Calculated properties

At the HISS level, the (101) surface of Fe4Rh5Cu in P4/mmm (8.8 Å film) shows a calculated band gap of 0.00 eV.
According to rMS-RPBEl, CrMoAs2P2 in Cm has a calculated band gap of 0.00 eV.
According to HSE, the (100) surface of TaTi2Si3 in P2/m (11.2 Å film) has a calculated band gap of 0.00 eV.
According to r²SCAN, Ba2SO in Pnnm has a calculated band gap of 2.49 eV.
At the r²SCAN level, a (100)-oriented slab of Ni3IrB2 (about 11 Å thick ({111} on the underlying cubic axes), with Rh for the outermost Ir) shows a calculated band gap of 0.00 eV.
At the HSE12s+SOC level, the AlPtSc(0 0 1) surface in Pnma (11.3 Å film) shows a calculated band gap of 0.00 eV.
At the HSE level, the (100) surface of Ba2TaAs3 in Cmcm (12.8 Å film) shows a calculated band gap of 0.00 eV.
According to HSE, the Sc2Te(1 0 0) surface in C2/m (15.0 Å film) has a calculated band gap of 0.00 eV.
According to PBEsol+D3(BJ), the LaNa3Cl6(11-20) surface in R-3 (14.0 Å film) has a calculated band gap of 3.71 eV.
According to r²SCAN, Pb2MgSSe2 in P3m1 has a calculated band gap of 0.66 eV.
As measured, bulk RhAsS (phase not stated) has a band gap of 1.2 eV. According to LDA, the RhAsS(1 1 0) surface in P2_13 (8.1 Å film) has a calculated band gap of 0.00 eV.
According to HSE12, a (100)-oriented slab of PtZr2Si2Ge (about 8 Å thick (on the ordered crystal's own axes), with Ti for the outermost Ge) has a calculated band gap of 0.00 eV.
At the HSE level, IrNi5 in Amm2 shows a calculated band gap of 0.00 eV.
At the HSEsol level, a (010)-oriented slab of Al2Ga3NP4 (about 8 Å thick (on the ordered crystal's own axes), with Sb for the outermost P) shows a calculated band gap of 1.55 eV.
According to r²SCAN, a (001) film of TiNiAl2 (about 12 Å thick (on the ordered crystal's own axes), with Cu for the outermost Al) has a calculated band gap of 0.00 eV.
At the HSE level, the Mo2WGe6(0 1 0) surface in Immm (12.3 Å film) shows a calculated band gap of 0.00 eV.